According to r²SCAN+rVV10 on rescaled PBEsol geometries, the densely packed B-step with triangular microfacets on the N termination of the (111) surface of titanium(III) nitride in Fm3̄m (not reconstructed, height of one monolayer) (remark: this method missed its lab check; a single point with large forces left, so relaxing it would change the energy; run without spin, though a magnetic state lies lower; may include a rearrangement that the flat terrace's cell can't make; the unreconstructed terrace may be unstable against steps) has an E_step per unit length (extrapolated to L → ∞ from terrace widths L = 6.0–13.8 Å) of -126.3 meV/Å.
At the LDA on rescaled PBEsol geometries level, the [11̄0]-oriented step edge on the (110) face of tungsten silicide (C11b, no reconstruction, single-height step) (remark: the same calculation in r2SCAN+rVV10 missed its lab check; not converged with the slab's thickness or the k-mesh; the unreconstructed terrace may be unstable against steps) shows an E_step per unit length (extrapolated to L → ∞ from terrace widths L = 7.8–15.6 Å) of -14.1 meV/Å.